Computed values

crystal, symmetry, system, theory, remark, result
Mg23ZnSb4As4N8, Pmm2, -, HSE06, -, theoretical band gap 1.42 eV
Nb2NSe2, "R-3m, #166", -, r2SCAN+rVV10, the magnetic order is undecided, max. atomic moment 0.08 μ_B; net magnetization 0.05 T; unsigned degree of spin polarisation at EF 15 %
GaMg2PN4, "Pmn21, #31", -, r2SCAN, -, volumetric mass density 3.88 g/cc; E_compound − E_competing phases 34 meV/atom; E_coh per atom 4.57 eV atom⁻¹
Fe2MnB, "Pnma, #62", -, r2SCAN, -, formation enthalpy -0.18 eV atom⁻¹
Na3CuF6, Ia-3, -, r2SCAN+U, -, volume 12.8 A^3/atom
C15 ScAl2, Fd-3m, (331) surface, r2SCAN, -, surface energy per unit area 1.55 J/m^2
SnCs6O, "R3m, #160", (10-11) surface plane, r2SCAN+rVV10, -, surface energy per unit area 0.15 J/m^2
Pb3LiSiSe4Br3, "P-3, #147", "(10-10) surface plane, another cut of the same face", r2SCAN, -, surface energy per unit area 0.18 J/m^2